First-principles data

monoclinic Sn₂CuAg₅ in Pm, +0.5% uniaxial strain parallel to [100]
functional: r2SCAN meta-GGA
near-Fermi-level density of states (DOS, window half-width ≈ 0.2 eV): 0.251 states/eV per atom

tetragonal CuCoTi₂ in P4/mmm, (100) plane strained biaxially by +2%
functional: r2SCAN meta-GGA
remark: doubtful
near-Fermi-level density of states (DOS, window half-width ≈ 0.2 eV): 0.765 states/eV per atom
⟨vF⟩: 3.107 10⁵ m/s
largest single-site spin moment (m_max): 1.444 μB

fluorite-type LaH2 in Fm-3m
functional: DFT (PBE)
near-Fermi-level density of states (DOS, window half-width ≈ 0.2 eV): 0.328 states/eV per atom
⟨vF⟩: 4.956 10⁵ m/s
Hill shear modulus: 33.61 GPa
Hill Young's modulus EH: 85.47 GPa
C11: 89.33 GPa
C12: 48.88 GPa

hexagonal Pd2Ge in P-62m, +3% biaxial strain in the (10-10) plane
functional: DFT (PBEsol)
near-Fermi-level density of states (DOS, window half-width ≈ 0.2 eV): 0.247 states/eV per atom
energy difference ΔE with respect to the unstrained lattice: 13.10 meV atom⁻¹
half-trace of the in-plane stress tensor (compression negative): 4.369 GPa

GeIn₂Te₄, two-dimensional (2D) nanosheet
functional: r2SCAN meta-GGA
remark: doubtful
near-Fermi-level density of states (DOS, window half-width ≈ 0.2 eV): 0.152 states/eV per atom

cubic PtAgMo₆ in Pm3̄
functional: r2SCAN meta-GGA
near-Fermi-level density of states (DOS, window half-width ≈ 0.2 eV): 0.739 states/eV per atom

rhombohedral SnPbCd₂Li₄ in R3̄m
functional: r2SCAN+D3(BJ)
near-Fermi-level density of states (DOS, window half-width ≈ 0.2 eV): 0.314 states/eV per atom

trigonal SnNbSe₄ in P3̄m1
functional: DFT (PBE)
near-Fermi-level density of states (DOS, window half-width ≈ 0.2 eV): 0.378 states/eV per atom